According to GGA-PBEsol, a coherent rutile TiO2/SnO2 multilayer with periodic (100) stacking (alternating layers 2 and 2 cation planes thick, mechanically free) (remark: not checked against measurements) has an energy above the phase-separated mixture of 0.5 rutile TiO2 and 0.5 rutile SnO2 of 65.8 meV per formula unit.